Simulation summary

Q: What does PBEsol give for CaCu5-type LaCo<sub>5</sub> (at 9 GPa)?
A: The ΔV/V is -5.282 %.

Task: estimate the r2SCAN result for ZrOs2 [P63/mmc] (at 1.5 GPa).
Answer: ΔV/V -0.523 %

Task: estimate the PBEsol result for C14 TaCr<sub>2</sub> (at 15 GPa).
Answer: ΔV/V -5.042 %

Task: estimate the PBE+D3(BJ) result for Sb<sub>2</sub>STe<sub>2</sub> [R3m] (at 6 GPa).
Answer: ΔV/V -9.598 %

Task: estimate the PBE result for ReFeAs [P-62m] (at 10 GPa).
Answer: ΔV/V -3.621 %

Task: estimate the r2SCAN result for RuCo<sub>3</sub>Si<sub>8</sub> [R-3m] (at 8 GPa).
Answer: ΔV/V -3.691 %

Q: What does r2SCAN give for Ca2TiZrO6 [P4/mmm] (at 2 GPa)?
A: The ΔV/V is -1.081 %.

Q: What does r2SCAN give for Hf<sub>2</sub>TiVN<sub>4</sub> [P4mm] (at 2 GPa)?
A: The ΔV/V is -0.720 %.

Q: What does PBEsol give for Sr<sub>2</sub>RuNbO<sub>6</sub> [P4/mmm] (at 3 GPa)?
A: The ΔV/V is -1.512 %.

Q: What does PBE give for ordered Ga<sub>0.5</sub>Al<sub>0.5</sub>As [P3m1] (at 1 GPa)?
A: The ΔV/V is -1.498 %.

Task: estimate the PBE result for Co<sub>3</sub>Pd<sub>5</sub>Ni<sub>2</sub> [P3m1] (at 2.5 GPa).
Answer: ΔV/V -1.348 %

Q: What does PBEsol give for AlGaCO [R3m] (at 5 GPa)?
A: The ΔV/V is -3.792 %.

Q: What does PBEsol give for zeta′-Ag<sub>2</sub>Ga (at 1.5 GPa)?
A: The ΔV/V is -1.328 %.

Q: What does PBE give for Hg<sub>3</sub>S<sub>2</sub>Se [P3m1] (at 6 GPa)?
A: The ΔV/V is -9.453 %.

Task: estimate the PBE result for PbSrZr<sub>2</sub>O<sub>6</sub> [P4/mmm] (at 6 GPa).
Answer: ΔV/V -3.537 %

Q: What does r2SCAN give for Pb2ZrTiO6 [P4/mmm] (at 3 GPa)?
A: The ΔV/V is -1.621 %.

Q: What does PBE give for ordered AlP<sub>0.5</sub>As<sub>0.5</sub> [R3m] (at 2 GPa)?
A: The ΔV/V is -2.512 %.

Task: estimate the PBE+D3(BJ) result for NiCdO<sub>4</sub> [Amm2] (at 15 GPa).
Answer: ΔV/V -8.737 %

Q: What does PBE give for Hg<sub>2</sub>PbP<sub>2</sub> [P-4m2] (at 1.5 GPa)?
A: The ΔV/V is -2.583 %.

Q: What does PBEsol give for ordered AlP<sub>0.5</sub>Sb<sub>0.5</sub> [R3m] (at 2 GPa)?
A: The ΔV/V is -2.833 %.

Q: What does r2SCAN give for LaSbSc2O6 [R32] (at 12 GPa)?
A: The ΔV/V is -6.490 %.

Task: estimate the PBE result for Cs<sub>2</sub>Se [P6<sub>3</sub>/mmc] (at 1 GPa).
Answer: ΔV/V -6.751 %

Q: What does r2SCAN give for ordered W<sub>0.75</sub>Mo<sub>0.25</sub>O<sub>3</sub> [I4mm] (at 4 GPa)?
A: The ΔV/V is -2.408 %.

Q: What does rev-vdW-DF2 give for Ge<sub>2</sub>BiGaS<sub>5</sub> [P3m1] (at 1.5 GPa)?
A: The ΔV/V is -3.130 %.

Task: estimate the r2SCAN result for Ir<sub>2</sub>Si [P6<sub>3</sub>/mmc] (at 10 GPa).
Answer: ΔV/V -3.023 %

Q: What does PBE give for CoRuSi<sub>2</sub> [P4mm] (at 12 GPa)?
A: The ΔV/V is -5.143 %.

Task: estimate the PBEsol result for Ni<sub>5</sub>Cu<sub>3</sub>Al<sub>4</sub> [P3m1] (at 20 GPa).
Answer: ΔV/V -8.954 %

Q: What does r2SCAN give for RuTiCN [P6<sub>3</sub>mc] (at 6 GPa)?
A: The ΔV/V is -3.826 %.

Task: estimate the PBE result for Co<sub>2</sub>GaSn [P4/mmm] (at 3 GPa).
Answer: ΔV/V -1.998 %

Task: estimate the PBEsol result for MgInAlO4 [R3m] (at 4 GPa).
Answer: ΔV/V -2.253 %

Task: estimate the PBEsol result for Ca<sub>2</sub>ScNbO<sub>6</sub> [P4/mmm] (at 4.5 GPa).
Answer: ΔV/V -2.526 %

Task: estimate the PBE result for ordered Ga<sub>0.75</sub>Al<sub>0.25</sub>As [P3m1] (at 4 GPa).
Answer: ΔV/V -5.364 %